DFT results

Formula	Symmetry	System	Theory	Result	experiment
Fr₂SeBr₆	Fm-3m	-	r2SCAN+rVV10	crystal density 5.29 g/cm3; E_hull (compound itself excluded from the hull) -93 meV atom⁻¹	-
Cs₃BiCl₆	P4₂/m	-	r2SCAN+rVV10	crystal density 4.04 g/cm3; E_hull (compound itself excluded from the hull) -22 meV atom⁻¹; cohesive energy per atom 3.26 eV per atom	Cs3BiCl6 (C2/c): density = 3.64 g/cm³ (298 K)
Rh2GeTe2	P63/mmc	-	r2SCAN+rVV10	crystal density 8.59 g/cm3; cohesive energy per atom 4.55 eV per atom; total density of states (TDOS) at E_F 0.40 per eV per atom	-
K₃₅F₃₉	P-1	-	r2SCAN+rVV10	crystal density 2.46 g/cm3; E_hull (compound itself excluded from the hull) 28 meV atom⁻¹; cohesive energy per atom 3.70 eV per atom	-
LiMn2NS	P4/mmm	-	r2SCAN meta-GGA	crystal density 4.11 g/cm3; E_hull (compound itself excluded from the hull) 168 meV atom⁻¹; cohesive energy per atom 3.96 eV per atom	-
Zr₃Cu₄Ge₄	Immm	-	r2SCAN meta-GGA	crystal density 7.86 g/cm3; E_hull (compound itself excluded from the hull) 16 meV atom⁻¹; cohesive energy per atom 4.90 eV per atom; total density of states (TDOS) at E_F 0.44 per eV per atom	-
NaLaOsH₆	F-43m	-	r2SCAN meta-GGA	crystal density 6.05 g/cm3; E_hull (compound itself excluded from the hull) -113 meV atom⁻¹; cohesive energy per atom 3.61 eV per atom	-
La₂CCl₂	P-3m1	no spin	DFT (PBE)	crystal density 4.15 g/cm3; cohesive energy per atom 5.24 eV per atom	-
Cs₄PbSn₃	Cc	-	r2SCAN meta-GGA	crystal density 4.56 g/cm3; cohesive energy per atom 2.32 eV per atom	-
NiRhZnAl	R3m	-	r2SCAN meta-GGA	crystal density 8.43 g/cm3; E_hull (compound itself excluded from the hull) 56 meV atom⁻¹; cohesive energy per atom 4.44 eV per atom; total density of states (TDOS) at E_F 0.51 per eV per atom	-
Li₂CrO₃	C2/m	-	r2SCAN+U	crystal density 3.77 g/cm3; E_hull (compound itself excluded from the hull) 18 meV atom⁻¹	-
ZrNTe	R-3m	-	r2SCAN meta-GGA	crystal density 6.03 g/cm3; E_hull (compound itself excluded from the hull) 52 meV atom⁻¹; cohesive energy per atom 5.57 eV per atom; total density of states (TDOS) at E_F 0.41 per eV per atom	-
Ru₈B₇P	Amm2	-	r2SCAN meta-GGA	crystal density 9.03 g/cm3; cohesive energy per atom 6.41 eV per atom; total density of states (TDOS) at E_F 0.296 per eV per atom	-
RbRu₂O₄F₃	Cm	-	r2SCAN+rVV10	crystal density 4.86 g/cm3; E_hull (compound itself excluded from the hull) 81 meV atom⁻¹; cohesive energy per atom 4.50 eV per atom	-
NaLaSb₂	P-62m	-	r2SCAN+rVV10	crystal density 4.96 g/cm3; E_hull (compound itself excluded from the hull) 113 meV atom⁻¹; cohesive energy per atom 3.60 eV per atom	-
LaCuGa₃	I4mm	-	r2SCAN meta-GGA	crystal density 7.18 g/cm3; E_hull (compound itself excluded from the hull) -44 meV atom⁻¹; cohesive energy per atom 3.88 eV per atom; total density of states (TDOS) at E_F 0.30 per eV per atom	-